First-principles data

PBEsol on r2SCAN geometries predicts that vacancy-mediated migration of lanthanum in hexagonal niobium nitride (NbN) (P-6m2) (on the Nb sublattice, in a pair with one Nb vacancy) (remark: the same calculation in r2SCAN missed its lab check) has an activation energy of diffusion at a fixed vacancy concentration of 2.02 eV.

HSE06 ΔSCF on r2SCAN+rVV10 geometries predicts that a Cl atom (in CH3Cl2Si; bonded to Si, and to Hf of the surface; one of 2 alike) of reacted SiMeCl3 (split into CH3Cl2Si (on Hf and O) and Cl (on Hf)) on bare monoclinic HfO2(-111) (coverage 0.76 per nm²) (remark: not checked against measurements; other products may be lower) has a core-level Cl 2p3/2 binding-energy shift (relative to Cl bonded to Si in gaseous SiMeCl3) of -0.68 eV.

LC-ωPBE-D3(BJ)/SMD//B3LYP-D4 gives the aqueous cleavage of the Si-O bond of Si(OH)3-OPO(OH)2 (a cluster model of phosphosilicate glass) by HF2⁻ with NH4⁺ (microsolvated by 3 additional H2O, c(preassociated etchant) = 1 mol/L, associative path) (remark: this method missed its lab check; the change with temperature is unreliable) a log10 k (Eyring, per bond, k in s⁻¹, 80 °C, 1 M preassociated etchant) of 7.4.

RPBE ΔSCF on r2SCAN+rVV10 geometries predicts that a C atom (bonded to 2 H and 2 C; one of 2 alike) of intact adsorbed BuNH2 on Ru(0001), with a full layer of H in fcc hollows (coverage 0.99 per nm²) (remark: not checked against measurements; the hole is probably overscreened in this small cell) has a core-level C 1s binding-energy shift (relative to C bonded to 2 H and 2 C in gaseous BuNH2, a mean over 2 such atoms, after adding the adsorbate-free surface's work function) of -0.72 eV.

LAK on r2SCAN geometries gives an In atom (bonded to 6 O at 2.08 to 2.29 Å) in amorphous In-Zn oxide (In:Zn = 5:1) (defect-free, quenched sample 6) (remark: such values missed their lab check, which had only other elements; a learned potential made the glass) a ¹¹⁵In NMR quadrupolar coupling parameter C_Q of -229 MHz.

r2SCAN meta-GGA predicts that an In atom (bonded to 6 O; 3.55 Å from the defect) at interstitial H (charge -1; as H on metal; nearest metals In at 1.9 Å, In at 2.0 Å, In at 2.9 Å, In at 3.3 Å and In at 3.4 Å) in a-In2O3 (remark: not checked against measurements; a learned potential made the glass; the structure isn't a minimum in HSE06; usually not the lowest form at this charge; without the cell's charged background, about 0.2 eV higher per unit of positive charge; with the core hole its sign may differ) has an initial-state ΔBE(In 1s) vs. the In mean in the defect-free film of -0.53 eV and an initial-state In 1s core-level binding energy shift relative to the same atom in the defect-free structure of -0.04 eV.

r2SCAN meta-GGA gives Ga migration by the interstitial mechanism in Ni2Si (Pnma) (axes b < a < c) (remark: not checked against measurements) an energy of the true interstitial relative to the lowest-energy configuration, in which it occupies a host site of 0.99 eV.

DFT-LDA gives monoclinic ZrO2, space group P21/c, with Ca on 6.25% and Nb on 12.5% of cation sites (fully relaxed, single Zr26Nb4Ca2O64 SQS) (remark: not checked against measurements) a ΔE relative to the polar Pca2_1 phase of -52.1 meV per formula unit.

PBEsol on r2SCAN geometries gives an extra thallium atom in porous organosilicate glass (SiCOH) with a 2:3 methyl-to-Si ratio (charge state 0, averaged over the lowest-energy site in each cell) (remark: not checked against measurements; the glass is a bond-switching model) a solution energy with respect to elemental bulk Tl of 1.97 eV and an E_sol (ref. free Tl atom) of -0.42 eV.

r2SCAN meta-GGA gives a Zn atom (bonded to 4 O; 3.42 Å from the defect) at an O vacancy with one H 2.6 Å away (charge -1; as H on metal; the missing O was bonded to 2 In and 1 Zn; the metals nearest to the vacant site are In at 1.5 Å, In at 1.9 Å, Zn at 3.3 Å, Zn at 3.4 Å and Zn at 3.5 Å) in InGaZnO4 in a low-density amorphous state at 5.53 g/cm³ (remark: such values missed their lab check; a learned potential made the glass; the structure isn't a minimum in HSE06; metals trap two of the electrons, and in HSE06 such forms are almost never as stable as charge +1) a ⁶⁷Zn NQCC (C_Q) of -14.1 MHz and an EFG tensor asymmetry of 0.16.

optB88-vdW//rev-vdW-DF2 predicts that the ring species CH(SiH)CHCHCHCH adsorbed on HfSi(210) with Si as the outermost layer (b axis shortest, a axis longest) (remark: the same calculation in rev-vdW-DF2 missed its lab check) has a formation energy (gas-phase references: SiH4, CH4, H2) of 4.67 eV.

RPBE on rescaled r2SCAN geometries predicts that a free-standing 0.61 nm thick (11-20) film of Cu2Al3 (P-3m1) (3 atomic layers, 300 K, current along [0001]) (remark: not checked against measurements) has a G_ball/W (ΔE_F = -0.2 eV) of 4.17 G₀/nm, a G_ball/W (ΔE_F = -0.1 eV) of 4.00 G₀/nm, a G_ball/W (ΔE_F = +0.1 eV) of 4.78 G₀/nm and a G_ball/W (ΔE_F = +0.2 eV) of 5.61 G₀/nm.

HSE06-D3(BJ) on r2SCAN+rVV10 geometries predicts that a parallel bilayer of MgBr2 on ZrSe2 midway between AbC AbC and AbC BcA stacking (site order bottom to top, uppercase = anion, coherently strained layers) (remark: not checked against measurements) has an electrostatic potential difference (vacuum above minus vacuum below) of 78.8 mV.

HSE06 at r2SCAN's lattice gives a defect pair of substitutional silicon on the gallium site and the gallium vacancy in gallium arsenide (GaAs) (charge -2, Cs symmetry, local vibrational mode: the highest of 3) a vibrational wavenumber in the harmonic approximation using a cell with 64 sites and a single k point of 405 cm-1.

transition-state theory on r2SCAN+rVV10 predicts that the reaction SiH2Cl* → SiH2* + Cl* (decomposition of an adsorbed fragment; the group's Cl moves to a surface Si atom that is three or more bonds from its site, and its Si atom bonds to a surface Si atom that is two bonds from its site) at the two atoms of one dimer (Ge-SiH2Cl and Ge-Cl) on otherwise clean Si(001)-2×1 (2.36 nm² cell) (remark: this method missed its lab check on barriers; a state with two lone dangling bonds may have a lower, spin-polarized form; the reference surface relaxed to a lower form) has a common logarithm of the reaction rate constant over the barrier (s⁻¹) at T = 400 °C of 7.8 and a common logarithm of the reaction rate constant over the barrier (s⁻¹) at T = 600 °C of 8.7.

r2SCAN meta-GGA gives an O-vacancy complex with 2 N in place of 2 neighboring O, near the interface between amorphous Al2O3 and the amorphous InGaZnO4 beneath it (5.1 Å deep in a-Al2O3, measured from interface 1) (remark: one site in one model; the glass itself may hold the carrier; the defect moves or rebonds away from this site; an unsure charge correction; the same calculation in HSE06 missed its lab check) a +6/+5 CTL referenced to the VBM of amorphous InGaZnO4 of 0.26 eV.

harmonic transition-state theory on r2SCAN+rVV10//rev-vdW-DF2 gives the reaction Si2H6* + F* → SiH3SiH2* + HF* on Si/Ti-terminated C54-TiSi2(131) (axes a < b < c) (remark: the same calculation in rev-vdW-DF2 missed its lab check on barriers; an adsorbate has partly split) a log10(k_rev/s⁻¹) at 300 °C, per site at unit coverages of 0.7.

PBEsol on r2SCAN geometries gives interstitially incorporated La in amorphous Ni55W45 (largest-void insertion with ionic relaxation, mean of the per-site values) (remark: the same calculation in r2SCAN missed its lab check; a learned potential made the glass; single hops understate the barrier to diffusion) a lowest barrier for a single hop of 2.46 eV.

r2SCAN+rVV10//rev-vdW-DF2 predicts that AlH(CH3)2* + RuCl4* → AlH(CH3)2Cl* + RuCl3* on RuAl(110) (Al/Ru termination) (remark: this method puts whole depositions too far uphill; the slab's lower magnetic state isn't used) has a reaction energy with each species adsorbed separately of 0.82 eV.

r2SCAN meta-GGA gives chlorine interstitial migration in hexagonal pentatitanium trisilicide (Ti5Si3) (P63/mcm) (highest TS for [001] diffusion, Cl–Ti coordination number 3) a d_min(Cl-Ti) of 2.23 Å, a distance from Cl to the nearest ideal Ti lattice site of 1.86 Å and a jump length λ of the chlorine atom of 2.56 Å.

HSE06 hybrid DFT predicts that a defect pair of substitutional sulfur on the oxygen site and the gallium vacancy in beta-gallium(III) oxide (mean bond lengths 1.84 Å to the 4 O neighbours of the Ga site and 1.87 Å to the 3 Ga neighbours of the O site, net magnetization 0 μB at charge +1 and 1 μB at charge 0) (remark: one charge is never the lowest (negative U); the same atoms are lower as another defect; it has rearranged away from the named sites; such values missed their lab check) has an energy released on relaxing charge state +1 from the equilibrium geometry of charge state 0 to its own of 2.68 eV, a Huang–Rhys S of the final charge state +1 after a vertical transition at the geometry of charge state 0 of 38, an effective phonon energy at charge +1, +1/0 configuration coordinate of 69 meV and an effective phonon energy at charge 0, +1/0 configuration coordinate of 39 meV.

LAK on r2SCAN geometries predicts that the metal with the most spin at an O vacancy holding one H (charge 0; with one electron trapped on metals) in amorphous In-Ga-Zn oxide (In:Ga:Zn = 1:1:2) (remark: not checked against measurements; a learned potential made the glass; the isotropic part lacks core polarization; such forms are almost never the stable ones; most sites may ionize in a larger cell) has an a_iso(¹¹⁵In), mean of 12 In sites of 4304 MHz, a minimum ¹¹⁵In a_iso across the 12 sites where that metal is indium of 1980 MHz, an isotropic ¹¹⁵In HFCC (maximum over 12 sites with In as that atom) of 6236 MHz and a site-to-site 1σ variation in the isotropic hyperfine coupling of ¹¹⁵In over the 12 sites where that is In of 1545 MHz.

PBEsol ΔSCF on r2SCAN+rVV10 geometries gives an N atom (bonded to 2 C and Hf, and to La of the surface; one of 3 alike) of intact adsorbed HfCp(NMe2)3 on adsorbate-free hexagonal La2O3(0001) (adsorption density 0.83 nm⁻²) (remark: not checked against measurements; a little less sure, as it converged slowly) a nitrogen 1s core-electron binding-energy shift relative to N bonded to 2 C and Hf in gaseous HfCp(NMe2)3, averaged over 3 such atoms of -0.50 eV.

RPBE on r2SCAN geometries gives Sb impurity in orthorhombic zirconium disilicide (ZrSi2) (Cmcm) (chemical potentials bounded by the elemental phases or spontaneous vacancy formation, competing compounds not considered) (remark: the same calculation in r2SCAN missed its lab check) an activation energy for Si-vacancy-mediated diffusion at equilibrium under Zr-rich conditions, referenced to the most stable site of 0.70 eV and an equilibrium E_a for Si-vacancy-assisted diffusion from the ground-state site, Si-rich of 1.52 eV.

HISS predicts that Ga substituting for Hf near the a-HfO2/a-In3GaZn2O8 interface (1.9 Å into the amorphous HfO2 from interface 1, at a site bonded to 8 O, Fermi level at the VBM of amorphous In3GaZn2O8, against α-Ga and hcp Hf) (remark: one site in one model; includes a wider rearrangement of the stack; not converged with the cell's size; a hybrid's energy for a metal is a doubtful reference; not checked against measurements) has a formation energy, charge state +1 of 5.25 eV.

LAK on r2SCAN geometries gives an O atom (bonded to 1 Ga and 3 Zn at 1.90 to 2.36 Å) in amorphous Ga-Zn-O with Ga:Zn = 1:5 (quenched, defect-free, sample ID 4) (remark: such values missed their lab check; a learned potential made the glass) a ¹⁷O quadrupole coupling constant (C_Q) of -2.48 MHz.

HSE06 (relaxed in HSE06) gives a substitutional nitrogen impurity (N_O) in amorphous In-Ga-Zn-O of composition In:Ga:Zn = 1:4:1 (in place of an O atom that had three Ga nearest neighbors at 1.85, 1.91 and 2.01 Å) (remark: a learned potential made the glass; not checked against measurements, and a related check on crystals missed; one site in one model; includes a lasting rearrangement of the glass) an E_c − ε(0/−1) of 1.22 eV, an ε(+1/−1) − E_v of 2.00 eV and an acceptor ionization energy (0/−1) of 1.57 eV.

HSE06 hybrid DFT predicts that a defect pair of substitutional chlorine on the carbon site and substitutional vanadium on the silicon site in 4H-silicon carbide (4H polytype, charge +2, spin 1, on the quasi-cubic site of C and the quasi-cubic site of Si, about C3v symmetry, nucleus: V with 4 C at 1.98 to 2.41 Å and 1 Cl at 2.35 Å, part of the defect and with the most spin) (remark: not checked against measurements) has a ⁵¹V quadrupolar coupling constant of -4.13 MHz and an asymmetry parameter of the electric-field-gradient (EFG) tensor of 0.00.

HSE06 hybrid DFT gives Co on Al's site in wurtzite AlN (P63mc) (charge -1, spin 3/2, about C3v symmetry, nucleus: Al with 4 N at 1.86 to 1.90 Å, 3.07 Å from the atom with the most spin, mean of 3 alike) (remark: the isotropic part lacks core polarization) a smallest-magnitude principal value of the ²⁷Al hyperfine tensor of 0.16 MHz, a principal ²⁷Al hyperfine coupling of second-largest magnitude of 0.43 MHz and a ²⁷Al principal hyperfine constant A_ii (largest in magnitude) of 2.23 MHz.

r2SCAN+rVV10 predicts that atomic N adsorbed on bare IrO2(110) (coverage 0.83 per nm²) (remark: this method missed its lab check; the thin slab distorts; at best metastable, as a reacted form is lower in r2SCAN+rVV10; a bond of the surface opens) has an adsorption energy (negative if bound) of -3.57 eV and an adsorption energy E_ads, with ½ E(N2) as the adsorbate reference of 1.22 eV.

HSE06 ΔSCF on HSE06+D3(BJ) geometries predicts that a Mo atom (bonded to 5 S at 2.36 to 2.38 Å; 2.4 Å from the defect's centre; 3.0 Å into the monolayer MoS2 from the other interface) at an S vacancy (charge 0; 1.6 Å into the monolayer MoS2 from the interface) in a stack of a-Al2O3 on monolayer MoS2 (remark: atoms' shifts narrowly missed their lab check; one small model of the interface) has a Mo 3d BE shift with respect to the mean line of pristine 1L MoS2 of -0.09 eV.

DFT (PBEsol) predicts that amorphous Ni3Si (a-Ni3Si) (liquid-quenched, initial magnetic moments all aligned) (remark: one sample is partly crystalline; a learned potential made the glass) has a density (ρ) of 7.87 g/cm3 and a volume change from the Pm-3m crystal with as many atoms (uncertain by 0.5 points or more) of 4.1 %.